DFT results

| Crystal | Symmetry | Method | Electron DOS effective mass [m0] | N_c at 300 K [cm^-3] | Splitting between the lowest and second-lowest conduction bands [eV] | Hole effective mass [m0] | m_h* (DOS) [m0] | 300 K effective density of valence-band states N_V [cm^-3] |
|---|---|---|---|---|---|---|---|---|
| Fr₂Ag₂HfSe₄ | C222, #21 | r2SCAN+rVV10 | 0.30 | 4.1e+18 | 0.76 | 0.93 | 2.3 | 8.9e+19 |